Simulation summary

Task: estimate the hybrid DFT (HSE06) result for the Sc_Mg–Sc_Mg complex in rock-salt MgO (charge +1, spin 1/2, about D2h symmetry, nucleus: O with 4 Mg at 2.06 to 2.16 Å and 2 Sc at 2.15 to 2.16 Å, 2.15 Å from the atom with the most spin, mean of 2 alike).
Answer: smallest-magnitude principal value of the ¹⁷O hyperfine tensor -4.64 MHz, intermediate-magnitude principal value of the ¹⁷O hyperfine tensor 7.04 MHz, ¹⁷O A-tensor eigenvalue of largest magnitude 9.36 MHz and core-polarization contribution to the ¹⁷O isotropic hyperfine coupling constant 0.50 MHz

Task: estimate the DFT (r2SCAN) result for an O atom (bonded to 3 In and 1 Ga; 3.60 Å from the defect) at an O vacancy holding one H (charge +1; as H on metal; the missing O was bonded to 2 Ga and 1 Zn; nearest metals Ga at 1.8 Å, Zn at 1.9 Å, Ga at 2.8 Å, Ga at 3.2 Å and In at 3.5 Å) in amorphous mixed oxide of indium, gallium and zinc in the atomic proportions 10:1:1 (remark: such values missed their lab check; a learned potential made the glass).
Answer: ¹⁷O quadrupole coupling C_Q (eQV_zz/h) -2.55 MHz and EFG asymmetry parameter η 0.76

Task: estimate the rev-vdW-DF2 result for the reaction Co(tmeda)Cl2(g) + 3 AlH(CH3)2(g) → CoAl(s) + 2 AlH(CH3)Cl(g) + 4 C2H4(g) + 2 HCN(g) + 11/2 H2(g) (tmeda: tetramethylethylenediamine) (remark: this method missed its lab check, putting depositions too far uphill).
Answer: electronic contribution to the reaction energy 4.05 eV, ΔG_rxn (200 °C, each gas at 1 bar) -3.26 eV, ΔG_rxn (300 °C, each gas at 1 bar) -4.51 eV and ΔG_rxn (400 °C, each gas at 1 bar) -5.77 eV

Q: What does DFT (PBEsol) give for the band of the antisymmetric N-H stretch of weakly hydrogen-bonded NH2 bonded to Ga and Hf (one mode per cell) at the reacting site after the step N-H* + HfCl4 → N-HfCl3* + HCl on (10-10) face of GaN whose topmost Ga atoms each carry one NH2 and whose topmost N atoms each carry one H (1.0 nm² surface cell) (remark: not checked against measurements; the product may have lower forms; rough, from few k-points)?
A: The in-plane IR intensity per cell (x + y) is 26 km/mol.

Task: estimate the HSE06-D3(BJ)//r2SCAN+rVV10 with a ωB97M-V cluster correction result for the etch step (*Si)2(*SiH)Si• + C2F6(g) → (*Si)2(*SiH)SiF + CF3(CF2)(g) (the dangling bond taking F from C2F6) on (100) silicon with a 2×1 dimer reconstruction and every dimer atom singly H-terminated (cell area 1.18 nm²) (remark: r2SCAN+rVV10 missed its lab check on barriers; semilocal DFT tends to lower or remove radicals' barriers).
Answer: reaction barrier measured from the adsorbed initial state 1.48 eV, barrier height relative to the separated reactants 1.28 eV, Ea,rev (from adsorbed products) 1.92 eV and max(E_later − E_earlier) over all pairs of states on the reaction pathway, desorption included 1.48 eV

Task: estimate the rev-vdW-DF2//r2SCAN+rVV10 result for the etch step (*Ge)(*GeH)2GeH + F2(g) → (*Ge)(*GeH)2GeF + HF(g) (F2 replacing H) on Ge(110) with a monolayer of H (one on each outermost Ge atom) (cell area 1.36 nm²) (remark: not checked against measurements).
Answer: net energy change from isolated reactants to isolated products -5.87 eV

Q: What does rev-vdW-DF2 give for CHCHN adsorbed on the Al-terminated NiAl(100) surface?
A: The shortest adsorbate-to-substrate C–Al bond distance is 2.02 Å, the shortest adsorbate-to-substrate N–Al bond distance is 1.91 Å, the maximum C-H bond length within the adsorbate is 1.11 Å, the internal C-C bond length of the adsorbate is 1.41 Å and the carbon–nitrogen bond length in the adsorbate is 1.35 Å.

Q: What does PBEsol ΔSCF on r2SCAN+rVV10 geometries give for an N atom (in Cl3H3N2W; bonded to 2 H and N; accepting an H bond from N, donating an H bond to Cl) of the adsorbed product of the step N-WCl4* + N2H4 → N-WCl3(NHNH2)* + HCl (earlier: WCl5 binds at N-H and loses Cl as HCl) on (0001)-oriented β-Si3N4 with surface concentrations of 6.0 × 10¹⁴ NH2/cm² and 6.0 × 10¹⁴ NH/cm² (at a coverage of 0.67/nm²) (remark: its lab check passed, but had no case like this; the product may have lower forms)?
A: The BE(N 1s) relative to E_vac of the surface prior to adsorption (single-line experimental calibration) is 403.30 eV and the ΔEB(N 1s) relative to the substrate line is 2.75 eV.